| Compound | Functional | Remark | Result |
|---|---|---|---|
| single Re atom on free-standing monolayer 1H-MoS₂ with one S of the top layer substituted by O | RPBE on r2SCAN+rVV10 geometries | the same calculation in r2SCAN+rVV10 missed its lab check | energy change from an adatom on the pristine sheet to the most stable site -1.53 eV; energy relative to an adatom on the pristine sheet at the transition state for passing through 1.74 eV |
| single Re adatom on suspended graphene with a tetravacancy made by removing one C atom and its three neighbours, each of its 6 edge atoms terminated by one H | HSE06+rVV10 on r2SCAN+rVV10 geometries | the same calculation in r2SCAN+rVV10 missed its lab check; a lower state that displaces an atom of the sheet isn't counted | energy change from an adatom on the pristine sheet to the most stable site -1.73 eV |